Calculated properties

r2SCAN with HSE06 band edges run on cubic boron arsenide, Ru_{i} defect, at the chemical-potential limit giving the lowest formation energy, Δμ(Ru) = -1.35 eV (elemental reference) (remark: a lower state may be missing; not checked against measurements) finished: defect formation energy ΔHD,q (q = +2, EF = EV) = 5.83 eV, defect formation energy ΔHD,q (q = +1, EF = EV) = 5.82 eV, defect formation energy ΔHD,q (q = 0, EF = EV) = 6.33 eV, defect formation energy ΔHD,q (q = -1, EF = EV) = 8.02 eV, midgap formation energy = 6.33 eV